{"compound": "bare, unpassivated (100) TiN", "system": "S atom (bonded to H and C, and to Ti of the surface) of intact adsorbed PhSH, at a coverage of 0.86/nm²", "method": "RPBE ΔSCF on r2SCAN+rVV10 geometries", "remark": "its lab check passed, but had no case like this", "Fermi-referenced S 2p3/2 XPS binding energy calibrated to a single measured peak [eV]": 164.43}
{"compound": "interstitial H in amorphous In-Zn-O with an In/Zn atomic ratio of 1/1", "system": "S2 (162-atom structural model)", "method": "HSE06 (relaxed in HSE06)", "remark": "a learned potential made the glass; not checked against measurements; the RPA puts such levels lower in energy", "(+1/-1) transition level below the conduction band minimum (most stable site for each charge state, hydride only for charge -1) [eV]": -1.07}
{"compound": "IGZO (InGaZnO4)", "space_group": "#10", "system": "Li_i defect, cation-ordered cell, lowest-energy image of the migration path", "method": "r2SCAN", "remark": "a rival form or path lies close; not checked against measurements", "ΔV_rel (q = +1, EF = EV) [Å³]": 6.2, "relaxation volume in charge state +1 with the Fermi level at the conduction band minimum [Å³]": 9.4}
{"compound": "0.781 at.% Al-substituted Si (Fd-3m, impurity density 3.9×10²⁰ cm⁻³)", "system": "periodic neutral impurities, r2SCAN lattice of the undoped host, spin-orbit coupling neglected", "method": "LAK on r2SCAN geometries", "remark": "not checked against measurements", "VBM shift upon doping, with host-core alignment [eV]": 0.089, "remaining spectral weight at the top of the valence band [%]": 91, "proportion of the VBM wavefunction residing on Al [%]": 2.8, "change in CBM energy due to doping, with the host atom cores as reference [eV]": 0.028, "retained spectral weight at the conduction band minimum (CBM) [%]": 99, "Al character at the bottom of the conduction band [%]": 0.4}